1. interstitial C at the Σ5 (310)[001] symmetric tilt grain boundary in CsCl-type NiAl, one solute atom per 0.78 nm²: RPBE (remark: not checked against measurements) ground-state-site segregation energy from an interstitial site in bulk NiAl (negative if energetically favourable) -1.57 eV